Computed values

crystal, space group, case, theory, remark, result
Pd5Ge, C2/m, -, AM05, -, density of states within about 0.2 eV of the Fermi energy 0.645 states/eV per atom
famatinite (Cu3SbS4), -, ε_biax = +1.6% in the (100) plane, DFT (PBEsol), -, density of states within about 0.2 eV of the Fermi energy 0.281 states/eV per atom; strain-induced change in total energy 2.456 meV atom⁻¹; average in-plane stress (tensile positive) 1.280 GPa
Pb2Si5C, Cmm2, constrained to the Sn2Si5C lattice, TASK, -, density of states within about 0.2 eV of the Fermi energy 0.122 states/eV per atom
tetranickel nitride, Pm-3m, ε_biax = -1.2% in the (001) plane, SCAN, "doubtful: the cells may be in different spin or electronic states, so their differences needn't come from the stated change", density of states within about 0.2 eV of the Fermi energy 1.348 states/eV per atom; spin polarization near the Fermi level -57.40 %; maximum site-projected spin moment 0.831 μ_B
Y4AsP2Se, P2/m, "+1.5% biaxial strain in the (001) plane, other dimensions held", DFT (PBEsol), -, density of states within about 0.2 eV of the Fermi energy 0.216 states/eV per atom; strain-induced change in total energy 6.402 meV atom⁻¹; average in-plane stress (tensile positive) 2.920 GPa
AuIn2Pd2Sb, R-3m, -, DFT-LDA, -, density of states within about 0.2 eV of the Fermi energy 0.484 states/eV per atom
BaLaO, P4/nmm, -, AM05, -, density of states within about 0.2 eV of the Fermi energy 1.472 states/eV per atom
V7Re, I4/mmm, -, HSE06 hybrid DFT, -, density of states within about 0.2 eV of the Fermi energy 0.996 states/eV per atom
HfRh2Zn, Pmmm, constrained to the TaRh2Zn lattice, r²SCAN-L, -, density of states within about 0.2 eV of the Fermi energy 0.306 states/eV per atom; Fermi velocity averaged over the Fermi surface 5.816 10⁵ m/s
BaCuAl2, R-3m, constrained to the BaPtAl2 lattice, MS2, -, density of states within about 0.2 eV of the Fermi energy 0.772 states/eV per atom; Fermi velocity averaged over the Fermi surface 4.144 10⁵ m/s
Ag2PdSn, Amm2, constrained to the Ag2InSn lattice, DFT (PBEsol), -, density of states within about 0.2 eV of the Fermi energy 0.338 states/eV per atom; Fermi velocity averaged over the Fermi surface 6.184 10⁵ m/s; polarization-averaged intraband plasma energy 4.639 eV; (ρλ)_avg over directions 17.11 10⁻¹⁶ Ω m²
Mn2FeB2, Cmmm, -, optB88-vdW, -, density of states within about 0.2 eV of the Fermi energy 0.736 states/eV per atom; spin polarization near the Fermi level 29.03 %; maximum site-projected spin moment 2.268 μ_B
SnSTe, C2/m, "+1.6% biaxial strain in the (100) plane, other dimensions held", r²SCAN+rVV10, -, density of states within about 0.2 eV of the Fermi energy 0.152 states/eV per atom; strain-induced change in total energy 5.143 meV atom⁻¹; average in-plane stress (tensile positive) 1.741 GPa
Hf2TaAl, P4/mmm, -, SCAN, -, density of states within about 0.2 eV of the Fermi energy 1.026 states/eV per atom; Fermi velocity averaged over the Fermi surface 3.044 10⁵ m/s
AuMgBi, F-43m, pressurized to 3 GPa, HSE06 hybrid DFT, -, density of states within about 0.2 eV of the Fermi energy 0.195 states/eV per atom; Fermi velocity averaged over the Fermi surface 9.028 10⁵ m/s
BaScSb, P4/nmm, -, DFT-LDA, -, density of states within about 0.2 eV of the Fermi energy 1.511 states/eV per atom
VTaC, R3m, -, DFT-LDA, -, density of states within about 0.2 eV of the Fermi energy 0.751 states/eV per atom; Fermi velocity averaged over the Fermi surface 2.848 10⁵ m/s
BeCuSn2As4, I-42m, -, DFT (PBEsol), -, density of states within about 0.2 eV of the Fermi energy 0.470 states/eV per atom; VRH shear modulus G 23.91 GPa; Young's modulus E in the Hill approximation 64.17 GPa; elastic stiffness constant C11 88.78 GPa; elastic stiffness constant C12 60.36 GPa; elastic stiffness constant C13 56.48 GPa
ScAgCuIn, F-43m, -, DFT (PBEsol), -, density of states within about 0.2 eV of the Fermi energy 0.381 states/eV per atom; Fermi velocity averaged over the Fermi surface 5.987 10⁵ m/s; VRH shear modulus G 36.41 GPa; Young's modulus E in the Hill approximation 97.92 GPa; elastic stiffness constant C11 124.2 GPa; elastic stiffness constant C12 95.45 GPa
Al2Sc2Zr, I4/mmm, -, DFT (PBEsol), -, density of states within about 0.2 eV of the Fermi energy 0.938 states/eV per atom; VRH shear modulus G 37.91 GPa; Young's modulus E in the Hill approximation 97.86 GPa; elastic stiffness constant C11 126.5 GPa; elastic stiffness constant C12 35.36 GPa; elastic stiffness constant C13 66.55 GPa
Zr3Ga, P63/mmc, -, HSE06 hybrid DFT, -, density of states within about 0.2 eV of the Fermi energy 0.500 states/eV per atom
Hf2V3Mn, R-3m, -, DFT-LDA, -, density of states within about 0.2 eV of the Fermi energy 1.160 states/eV per atom
fluorite-type iron disilicide, -, -, PBEsol+SOC, -, density of states within about 0.2 eV of the Fermi energy 0.864 states/eV per atom
Sr2Ag2CoO2S2, I4/mmm, -, r2SCAN meta-GGA, -, density of states within about 0.2 eV of the Fermi energy 0.083 states/eV per atom; spin polarization near the Fermi level -36.40 %; VRH shear modulus G 42.43 GPa; Young's modulus E in the Hill approximation 108.2 GPa; elastic stiffness constant C11 161.6 GPa; elastic stiffness constant C12 74.88 GPa